Formula	Space group	Theory	Remark	Net moment [μB per atom]
TaPd$_5$Au$_2$	I4/mmm, no. 139	r2SCAN	-	0.0
lithium metathioborate	I-42d, no. 122	r²SCAN+rVV10	-	0.0
PbCd$_2$Cl$_6$	P-31m, no. 162	r²SCAN+rVV10	-	0.0
MoTeSe	P-3m1	optB86b-vdW	-	0.0
Ta3W6Mo	P21/m	r2SCAN	-	0.0
Nd3Au3Bi4	I-43d	r²SCAN+rVV10	4f moments left out	0.0
La$_2$NiP	P2$_1$/m, no. 11	r2SCAN	-	0.0
BiSc$_{11}$W$_{12}$O$_{48}$	P2/m, no. 10	r²SCAN+U	-	0.0
wurtzite-stannite copper cadmium germanium sulfide	Pmn2$_1$, no. 31	r2SCAN	-	0.0
Nb$_6$PdPt	Pm-3, no. 200	r2SCAN	-	0.0
In$_{36}$RuTe$_{18}$Se$_{17}$	P3m1, no. 156	r²SCAN+rVV10	the magnetic order is undecided	0.0
Bi$_4$SbS$_7$	Cm, no. 8	r²SCAN+rVV10	-	0.0
Tl24Mg3CdCl32	Pm-3m	HSEsol	-	0.0
TaCu$_2$	P6/mmm, no. 191	r2SCAN	-	0.0
BaZn$_2$O$_3$	Immm, no. 71	HSEsol	-	0.0
Mg$_5$Ta$_3$N$_8$	R-3m, no. 166	r²SCAN+rVV10	-	0.0
Nb$_2$W$_3$Mo$_2$	R-3m, no. 166	r2SCAN	-	0.0
La$_3$Rh$_2$	R-3, no. 148	r2SCAN	the magnetic order is undecided	0.0
NiSi16N31	R3	r2SCAN	the magnetic order is undecided	0.0
Ba$_2$Ge$_2$Se$_5$	Pnma, no. 62	r²SCAN+rVV10	-	0.0
indium fluoride	C2/m, no. 12	r2SCAN	-	0.0
LiZr$_3$In$_4$	P4/mmm, no. 123	r²SCAN+rVV10	-	0.0
Fe$_2$Co$_3$Al	Cmmm, no. 65	r2SCAN	-	1.7
La$_4$Bi$_2$O	P4/nmm, no. 129	r²SCAN+rVV10	the magnetic order is undecided	0.2